Ti4VN4 (space group I4/m) by HSE06 hybrid DFT → density of states within about 0.2 eV of the Fermi level 0.323 states/eV per atom
CaNiCN, (100)-oriented film, about 9 Å thick (on the ordered crystal's own axes) by PBEsol+DMFT → largest lasting moment of a d shell in the paramagnet 0.026 μB, largest instantaneous moment of a d shell 0.825 μB, mass enhancement of the quasiparticles 1.032
Zn$_3$Se$_2$Te(010) (space group No. 9), 6.1 Å film by PET-OMAD-S (machine-learned potential) → surface energy 0.36 J/m²
PuTe (space group No. 225) by HSEsol → largest spin moment on one atom 5.309 μB
LaRuGe(100) (space group No. 129), 12.9 Å film by HSE06 hybrid DFT (remark: doubtful: it includes the strain energy of another functional's geometry) → surface energy 1.22 J/m²
Ni$_3$Ag$_3$Sn$_2$(11$\bar{2}$0) (space group No. 166), 8.7 Å film by HSE06 hybrid DFT → density of states within about 0.2 eV of the Fermi level 0.285 states/eV per atom
zircon-type LuVO4 (space group I41/amd), W substituting for Lu, 16.7% W by DSH (remark: doubtful) → calculated widest gap near the Fermi level 3.478 eV [expt.: undoped LuVO4 (I41/amd): band gap = 3.8 eV (single crystal)]
ZrNb$_2$N(100) (space group No. 129), 9.8 Å film by HSE06 hybrid DFT (remark: doubtful: it includes the strain energy of another functional's geometry) → surface energy 2.43 J/m²
Ni$_3$RhAg$_2$Cu$_6$ (space group No. 107) by r2SCAN meta-GGA → formation energy 0.12 eV per atom
Mg7CdGe4O16 (space group C2221), middle pair by OFR2 (remark: doubtful: it includes the strain energy of another functional's geometry) → interaction energy of the pair (negative for attraction) -0.178 eV
Sc$_2$N(001) (space group No. 141), 7.1 Å film by DFT-LDA → density of states within about 0.2 eV of the Fermi level 1.121 states/eV per atom
HfSbTe$_4$ (space group No. 12), two-dimensional structure, 1 layer by r²SCAN+D3(BJ) → calculated band gap 0.00 eV
monoclinic BaBiO$_3$ (space group No. 12), C$_{O}$ defect (3-fold site), 16.7% C by DFT (PBEsol) → density of states within about 0.4 eV of the Fermi level 0.380 states/eV per atom
corundum-type In$_2$O$_3$(11$\bar{2}$0), 5.5 Å film by HISS → electron affinity 5.00 eV [expt.: In2O3 (Ia-3): electron affinity = 4.5 eV]
Ta$_3$NbTi$_2$C$_6$ (space group No. 156), V$_{Ti}^{0}$ defect (site 1 of 2), 48-atom cell by r2SCAN meta-GGA → density of states within about 0.4 eV of the Fermi level 0.270 states/eV per atom
Na6S2O9 (space group I4/mmm), Se substituting for O (6-fold site), 1 in 18 by mTASK → median energy of the optical transitions 14.49 eV